Within B3LYP-D4/C-PCM with 12 explicit outer waters, aqueous [Ce(C3H6NO3)(H2O)6]²⁺ (capped square antiprismatic, doublet, ligand bound by 1 alcohol OH, 1 amine N and 1 carboxyl O, protonated at coordinated alcohol O; ligand, in any protonation state: L-serinate) is found to have a mean cerium–carboxyl oxygen bond length of 2.525 Å, an average Ce–N(amino) bond distance of 2.673 Å, a mean Ce–OH(alcohol) bond length of 2.685 Å, a mean Ce–O(aqua) distance of 2.623 Å, a count of donated hydrogen bonds to outer-sphere water of 12 and a number of H-bonds accepted by the solute from the outer waters of 5.